DFT results

Crystal	Symmetry	Case	Functional	Result	measured
trigonal P2 Pd2 Ta1	P-3m1	-	DFT (PBEsol)	cell volume per atom 15.4 Å^3/atom	-
BiNbO4	I41/amd	-	DD-PBE0	calculated bandgap 4.21 eV	BiNbO4 (phase not stated): band gap = 3.5 eV
rhombohedral Al1 N2 Sc1	R-3m	strained +4.5% in shear between [1-100] and [11-20]	r2SCAN meta-GGA	⟨dNN⟩ 2.081 Å; shortest Al–neighbor distance in the first coordination shell 2.044 Å; longest Al–X distance (X = first-shell neighbor) 2.130 Å	-
AgPt2Zn	I-4m2	-	PET-OMat-S (machine-learned potential)	formation energy from the elements -0.18 eV atom⁻¹	-
hexagonal C1 Nb1 Sn1 V1	P-6m2	-	HSE06 hybrid DFT	cell volume per atom 14.4 Å^3/atom	-
tetragonal Ni1 P1 Zn1	P4/nmm	-	r2SCAN meta-GGA	bulk resistivity × MFP, c direction 17.16 10⁻¹⁶ Ω m²	-
tetragonal As1 Ca1 Li1	I4/mmm	-	PET-OMAD-S (machine-learned potential)	minimum optical phonon frequency ω_min at the Γ point (imaginary modes negative) 81.68 cm⁻¹	-
hexagonal Al3 Ir2 Ni1 Ti3	P-62m	-	r²SCAN+rVV10	formation energy from the elements -0.87 eV atom⁻¹	-